First-principles data

At the HSE06 hybrid DFT level, HfTi2Ga2 (space group P4/mbm, No. 127) shows a density of states within about 0.4 eV of the Fermi level of 0.712 states/eV per atom, a shear modulus (Hill average) of 90.65 GPa, a Young's modulus (Hill average) of 220.4 GPa, an elastic constant C11 of 253.3 GPa, an elastic constant C12 of 62.60 GPa and an elastic constant C13 of 85.72 GPa.

At the DFT (PBEsol) level, a Nb atom occupying a Ta lattice site (Nb_Ta) in TiTaCo5Pt (space group Pmm2, No. 25) (1 in 4) shows a density of states within about 0.4 eV of the Fermi level of 1.067 states/eV per atom.

At the r2SCAN meta-GGA level, Pd5In6 (space group C2/m, No. 12) shows a density of states within about 0.4 eV of the Fermi level of 0.325 states/eV per atom.

At the r2SCAN+rVV10 level, TiCoSi (space group Pnma, No. 62) shows a density of states within about 0.4 eV of the Fermi level of 0.712 states/eV per atom.